DFT results

* A-type lanthanum(III) oxide, Cu on the La site, charge +2, spin 1, about C1 symmetry, nucleus: La with 7 O at 2.33 to 2.77 Å, 2.75 Å from the atom with the most spin: DD-PBE0 on HSE06 geometries (remark: a lower, rearranged state exists; the isotropic part lacks core polarization) isotropic HFCC for lanthanum-139 -10.8 MHz, b(¹³⁹La) (A∥ = a_iso + 2b) 0.86 MHz